DFT results

We ran hybrid DFT (HSE06) on an Al dopant on a Hf site adjacent to an O vacancy defect in ferroelectric orthorhombic HfO<sub>2</sub> (global-minimum configuration found for each charge state) (remark: not checked against measurements) and found that its relaxation volume ΔV<sub>rel</sub> of the 0 charge state is -7.0 Å³.
When a Mo dopant on a Si site in 4H-SiC (space group P6<sub>3</sub>mc) (global-minimum configuration found for each charge state) is calculated with hybrid DFT (HSE06) (remark: not checked against measurements), the defect relaxation volume in charge state +1 at E<sub>F</sub> = E<sub>VBM</sub> is 5.8 Å³, the relaxation volume in charge state +1 with the Fermi level at the conduction band minimum is 6.1 Å³, the ∂E^f/∂ε<sub>biax</sub>, (001) plane, tensile ε > 0, q = +1, E<sub>F</sub> = VBM is -223 meV/%, the strain derivative of the defect formation energy for uniaxial stress along [100] (tensile strain positive), charge state +1, E<sub>F</sub> at the VBM, minimum over defect orientations is -95 meV/% and the maximum strain derivative of the defect formation energy over orientations, uniaxial tension along [100], charge state +1, Fermi level at the VBM is -74 meV/%.
When a C substitutional adjacent to a Ga substitutional in diamond cubic Si (global-minimum configuration found for each charge state) is calculated with DD-r2SCAN, the defect relaxation volume in charge state -1 at E<sub>F</sub> = E<sub>VBM</sub> is -21.6 Å³, the relaxation volume in charge state -1 with the Fermi level at the conduction band minimum is -18.9 Å³, the ∂E^f/∂ε<sub>biax</sub>, (001) plane, tensile ε > 0, q = -1, E<sub>F</sub> = VBM is 169 meV/%, the strain derivative of the defect formation energy for uniaxial stress along [110] (tensile strain positive), charge state -1, E<sub>F</sub> at the VBM, minimum over defect orientations is 75 meV/% and the maximum strain derivative of the defect formation energy over orientations, uniaxial tension along [110], charge state -1, Fermi level at the VBM is 84 meV/%.
When a Ge dopant on an Al site adjacent to the H interstitial in alpha-Al<sub>2</sub>O<sub>3</sub> (space group R-3c) (global-minimum configuration found for each charge state) is calculated with hybrid DFT (HSE06) (remark: not checked against measurements), the defect relaxation volume in charge state -1 at E<sub>F</sub> = E<sub>VBM</sub> is 12.3 Å³ and the relaxation volume in charge state -1 with the Fermi level at the conduction band minimum is 4.0 Å³.